Computed values

| Compound | System | Theory | Remark | Result |
|---|---|---|---|---|
| a-HfO₂ slab with 6.7 surface OH per nm² | reaction [C4H9S]* + Y(MeCp)3 → MeCp* + [C4H9S]Y(MeCp)2 (Y(MeCp)3 = tris(methylcyclopentadienyl)yttrium) at a full inhibitor layer of butanethiol (bound by BuSH + OH* → C4H9S* + H2O; 3.3 per nm²), less one molecule per cell,, 1.19 nm² cell, gas at 10 Pa | transition-state theory on HSE06-D3(BJ)//r2SCAN+rVV10 | not checked against measurements; from a constrained structure, not a true saddle; one patch of a glass that a learned potential made; the constraint may raise the top; the products lie above the transition state; with estimated vibrations | log10 of the rate constant of the reaction from the adsorbed state in s⁻¹ (250 °C) -9.3 |
| amorphous Al2O3 with 7.2 OH per nm² | reaction O-[C5H10F3Si]* + MoO2Cl2 → O-MoOCl2(O[C5H10F3Si])* at a full inhibitor layer of (dimethylamino)dimethyl(3,3,3-trifluoropropyl)silane (bound by SiMe2(C2H4CF3)(NMe2) + H* → SiC5H10F3* + C2H7N; 1.8 per nm²), 1.11 nm² cell, gas at 10 Pa | transition-state theory on ωB97M-V//r2SCAN+rVV10 | not checked against measurements; one patch of a glass that a learned potential made; the slab has a lower form; with estimated vibrations | log10 of the rate constant of the reaction from the adsorbed state in s⁻¹ (400 °C) 3.2 |
| Ru(0001) (clean surface) | reaction [C4H9S]* + HfCpCl3 → Cl* + [C4H9S]Hf(C5H5)Cl2 (HfCpCl3 = trichloro(cyclopentadienyl)hafnium) at a full inhibitor layer of butanethiol (bound by BuSH → C4H9S* + ½ H2; 5.7 per nm²), less one molecule per cell,, 1.57 nm² cell, gas at 10 Pa | transition-state theory on optB88-vdW//r2SCAN+rVV10 | not checked against measurements; from a constrained structure, not a true saddle; with estimated vibrations | log10 of the rate constant of the reaction from the adsorbed state in s⁻¹ (250 °C) -4.1 |
| Cu(111) (clean surface) | reaction Hf(NMe2)4 → Hf(NMe2)3* + NMe2* (Hf(NMe2)4 = tetrakis(dimethylamido)hafnium) at a full inhibitor layer of butyltrihydroxysilane (bound by Si(nBu)(OH)3 → SiC4H11O3* + ½ H2; 5.4 per nm²), 1.48 nm² cell, gas at 10 Pa | transition-state theory on rev-vdW-DF2//r2SCAN+rVV10 | not checked against measurements; a surface atom is drawn up, over an unknown barrier; from a constrained structure, not a true saddle; its electronic state is in doubt; the reference layer relaxed to a lower form; with estimated vibrations | log10 of the rate constant of the reaction from the adsorbed state in s⁻¹ (250 °C) -25.7 |